r2SCAN+rVV10 run on a free-standing (111) film of 4 cation layers cut from brookite (Pbca) TiO2, indexed on a 9.2 × 5.4 × 5.1 Å cell, bare (remark: the same calculation in HSE06 missed its lab check; the k-mesh can miss a band edge) finished: ionisation energy (from the bulk band edge, mean of both faces) = 7.57 eV
ωB97M-V/SMD//B3LYP-D4 run on second transition state in the aqueous oxidation of the Si-Ge bond of Si(GeH3)3-GeH3 (a cluster model of SiGe) by HO2⁻, 3 further explicit waters, etchant at 1 mol/L, multistep oxidation; at this point: Ge-O forms, Si-Ge breaks and O-O breaks finished: Si-Ge Wiberg bond order (bond to the leaving group) = 0.68, intrinsic atomic orbital charge on the central Si = 0.41 e, intrinsic atomic orbital charge on the leaving Ge = 0.21 e
r2SCAN run on amorphous indium zinc oxide with an atomic In:Zn ratio of 1:3, O atom (bonded to 2 In and 2 Zn; 3.68 Å from the defect) at interstitial H (charge -1; as a hydroxyl; nearest metals In at 2.3 Å, Zn at 2.4 Å, Zn at 2.6 Å, In at 2.7 Å and Zn at 2.7 Å) (remark: such values missed their lab check; a learned potential made the glass; it may ionize in a larger cell; metals trap two of the electrons, and in HSE06 such forms are almost never as stable as charge +1; the sign means little, as η is near 1) finished: quadrupole coupling C_Q of ¹⁷O = -1.54 MHz, field-gradient asymmetry η = 1
r2SCAN run on reduced-density amorphous InGaZnO4 (ρ = 5.24 g cm⁻³), In atom (neighbours O at 2.12, 2.12, 2.15, 2.16 and 2.23 Å; nearest metal Zn at 3.19 Å; 3.91 Å from the defect) at an O vacancy holding one H (charge 0; as H on metal; the missing O was bonded to 1 In and 2 Zn; nearest metals Zn at 1.8 Å, In at 1.9 Å, Zn at 2.1 Å, Zn at 2.5 Å and Zn at 3.2 Å) (remark: a learned potential made the glass; this form is never the stable one in HSE06) finished: net s spin on the atom (in its PAW sphere) = 0.002 electrons, net p spin on the atom (in its PAW sphere) = 0.001 electrons, net d spin on the atom (in its PAW sphere) = 0.001 electrons
PBEsol run on Mo [Im-3m], randomly placed P atoms on Mo sites, 3.0 per 100 lattice sites finished: shortest distance from P to the nearest P = 3.12 Å, shortest distance from P to the nearest Mo = 2.50 Å, shortest distance from Mo to the nearest Mo = 2.66 Å
binary-encounter-Bethe (BEB) theory on Hartree-Fock orbitals with an ωB97M-V threshold run on gaseous Ta(OH)4, name: tetrahydroxotantalum (remark: not checked against measurements; Hartree-Fock's electronic state may differ from DFT's) finished: electron-impact ionization rate coefficient (Maxwellian electrons, kT = 2 eV) = 4.4e-16 m³/s, electron-impact ionization rate coefficient (Maxwellian electrons, kT = 3 eV) = 2.4e-15 m³/s, electron-impact ionization rate coefficient (Maxwellian electrons, kT = 5 eV) = 1.3e-14 m³/s, electron-impact ionization rate coefficient (Maxwellian electrons, kT = 10 eV) = 6.9e-14 m³/s
HSE06-D3(BJ)//r2SCAN+rVV10 run on otherwise H-covered Si(110), reaction C2H2(g) → C2H2* (addition to dangling bonds; one C atom bonds to each site) at two top atoms that surface each other across a trough (bare Ge and bare Ge), 1.25 nm² cell (remark: not checked against measurements) finished: adsorption energy before reaction (negative if bound) = -0.21 eV, reaction energy (from the separated reactants to the product) = -2.36 eV
RPBE//rev-vdW-DF2 run on N2H4 adsorbed on W(110) (remark: the same calculation in rev-vdW-DF2 missed its lab check) finished: adsorption energy (negative if bound) = -1.03 eV, formation energy (against NH3(g) and H2(g)) = 0.98 eV
optB88-vdW//rev-vdW-DF2 run on Ru–H bond cleavage in adsorbed RuH on Ru(0001), leaving Ru* and H* (remark: this method puts whole depositions too far uphill) finished: reaction energy (each species adsorbed separately) = -0.22 eV
r2SCAN + T-matrix and Boltzmann transport run on sapphire (aluminum(III) oxide), point defect Li_Al, charge -2, no free-carrier scattering, 1e20 defects/cm³ (remark: this method missed its lab check on dopants that give free carriers; the defect's scattering is probably a little low) finished: mean phonon-defect scattering rate (2 THz) = 0.28 ns⁻¹, mean phonon-defect scattering rate (3 THz) = 1.3 ns⁻¹, mean phonon-defect scattering rate (4 THz) = 3.7 ns⁻¹, mean phonon-defect scattering rate (6 THz) = 24 ns⁻¹, mean phonon-defect scattering rate (8 THz) = 67 ns⁻¹, mean phonon-defect scattering rate (12 THz) = 140 ns⁻¹
r2SCAN run on amorphous In-Ga-Zn oxide (In:Ga:Zn = 3:1:1), In atom (bonded to 6 O; 3.69 Å from the defect) at an O vacancy holding one H (charge +1; as H on metal; the missing O was bonded to 3 In; nearest metals In at 2.0 Å, In at 2.1 Å, In at 2.2 Å, In at 3.2 Å and Ga at 3.6 Å) (remark: not checked against measurements; a learned potential made the glass; without the cell's charged background, about 0.2 eV higher per unit of positive charge; with the core hole its sign may differ) finished: initial-state In 1s binding-energy shift (relative to its element's mean in the defect-free film) = -0.02 eV, initial-state In 1s binding-energy shift (relative to the same atom without the defect) = 0.03 eV
r2SCAN run on Cu2Bi2YO4Se2 [I4/mmm], r2SCAN structure finished: mean Fermi velocity = 3.44 ×10⁵ m/s
r2SCAN run on amorphous In-Ga-Zn-O (In:Ga:Zn = 3:2:1), Ga atom (bonded to 5 O; 3.82 Å from the defect) at an O vacancy (charge +2; the missing O was bonded to 4 In; nearest metals In at 2.4 Å, In at 2.6 Å, In at 2.6 Å, In at 2.7 Å and Ga at 3.8 Å) (remark: such values missed their lab check; a learned potential made the glass; the sign means little, as η is near 1) finished: quadrupole coupling C_Q of ⁷¹Ga = -20.8 MHz, field-gradient asymmetry η = 0.92
HSE06 ΔSCF on r2SCAN+rVV10 geometries run on amorphous SiO2 with a surface OH density of 4.1 nm⁻², N atom (bonded to 2 C and Hf, and to Si of the surface) of intact adsorbed Hf(NEtMe)4, coverage 0.69 per nm² (remark: its lab check passed, but had no case like this; one small patch, and a learned potential made the glass; the surface is metastable, as it has a lower form; at best metastable, as a reacted form is lower) finished: core-level N 1s binding energy (from the vacuum level of the adsorbate-free surface, calibrated to one measured line) = 404.56 eV
ωB97M-V//ωB97X-D3(BJ) run on gaseous IrMe3, name: trimethyliridium finished: Ir 5d share of the extra electron's orbital in the relaxed anion = 65 %, C 2p share of the extra electron's orbital in the relaxed anion = 24 %, H 1s share of the extra electron's orbital in the relaxed anion = 4 %, root-mean-square radius of the extra electron's orbital in the relaxed anion = 1.6 Å
transition-state theory on HSE06-D3(BJ)//r2SCAN+rVV10 with a ωB97M-V cluster correction run on otherwise H-covered Si(001)-2×1, reaction Si3H8(g) → Si3H7* + H* (dissociative adsorption) at the two atoms of one dimer (bare Si and bare Si), 2.36 nm² cell (remark: r2SCAN+rVV10 missed its lab check on barriers) finished: log10 of the rate constant of crossing the barrier in s⁻¹ (from the adsorbed state, 800 °C) = 11.3, log10 of the rate constant of crossing the barrier in s⁻¹ (from the adsorbed state, 1000 °C) = 11.4
ωB97M-V//r2SCAN+rVV10 run on MgF2 surface with (110) orientation, ligand transfer F* + Hhfac → hfac* + HF, which hands hfac to a top Mg atom (originally bonded to 5 F), 1.58 nm² cell (remark: r2SCAN+rVV10 missed its lab check on barriers; a lower path may exist; the product has a lower form; the products lie above the transition state; the saddle covers only part of the step) finished: overall barrier (largest rise from any state to a later one, desorption included) = 1.68 eV
optB88-vdW//rev-vdW-DF2 run on CH3O adsorbed on Co(0001) (remark: the same calculation in rev-vdW-DF2 missed its lab check) finished: formation energy (against CH4(g), H2O(g) and H2(g)) = 0.26 eV
r2SCAN run on Al at an Ti site in a-Ti42Si8N50, mean over sites (remark: not checked against measurements; a learned potential made the glass; other atoms move most in some hops; some hops differ from the host atom's; sites were chosen for an easy hop of the host's atom) finished: activation energy of the vacancy hop relative to Ti's own (barrier difference less binding) = -0.81 eV
optB88-vdW//rev-vdW-DF2 run on *CH2CH → *C2H2 + *H on TaSi2(10-12) (Si-terminated) (remark: not checked against measurements) finished: reaction energy (each species adsorbed separately) = -0.08 eV
r2SCAN run on amorphous In-Ga-Zn-O (In:Ga:Zn = 2:1:3), Zn atom (bonded to 4 O; 2.40 Å from the defect) at interstitial H (charge -1; as H on metal; nearest metals Ga at 1.7 Å, Zn at 2.0 Å, Zn at 2.4 Å, Zn at 2.8 Å and Zn at 3.2 Å) (remark: such values missed their lab check; a learned potential made the glass; usually not the lowest form at this charge) finished: quadrupole coupling C_Q of ⁶⁷Zn = -14.4 MHz, field-gradient asymmetry η = 0.58
ωB97M-V//ωB97X-D3(BJ) run on gaseous AlH2(NH3)⁺, cation of: amminedihydridoaluminium finished: ground-state spin multiplicity = 1
ωB97M-V//ωB97X-D3(BJ) run on gas-phase reaction MoO2Cl⁻ → MoOCl⁻ + O (remark: not checked against measurements; a ground state's spin is unsure) finished: dissociation energy at 0 K = 7.09 eV
LAK on r2SCAN geometries run on GaN (space group P63mc) doped with 1.2×10²¹ cm⁻³ O (2.78% of the N sublattice), periodic array of neutral dopants, at the undoped r2SCAN lattice, no spin-orbit coupling (remark: the same calculation in HSE06 missed its lab check) finished: rise of the absorption edge (undoped host with as many electrons in rigid bands) = 1.488 eV, optical effective mass (undoped host with as many electrons in rigid bands) = 0.460 m_e, unscreened plasma energy (undoped host with as many electrons in rigid bands) = 1.91 eV